Task: estimate the ωB97M-V/SMD//B3LYP-D4 result for SiH2(GeH3)–GeH3 + H2O (aqueous Si–Ge cleavage, SiGe cluster model) (3 additional explicit water molecules, pure water, direct pathway without an adduct, not the lowest path found) (remark: this method missed its lab check; rough, as a constrained structure stands in for a saddle; ωB97M-V's barriers for Ge and SiGe are far above those from measured etch rates).
Answer: Gibbs energy barrier at 25 °C (largest rise from the reactants or any minimum reached first) 119.2 kJ/mol